First-principles data

| compound | system | method | remark | ¹⁷O quadrupole coupling C_Q (eQV_zz/h) [MHz] |
|---|---|---|---|---|
| low-density non-crystalline InGaZnO4 (mass density 5.24 g/cm³) | O atom (bonded to 1 In, 1 Ga and 1 Zn; to 1 In and 2 Ga without the defect; 3.88 Å from the defect) at interstitial H (charge +1; as a hydroxyl; nearest metals Ga at 2.4 Å, Ga at 2.5 Å, Zn at 2.9 Å, Zn at 3.1 Å and Ga at 3.2 Å) | HSE06 on r2SCAN geometries | such values missed their lab check; a learned potential made the glass | 3.36 |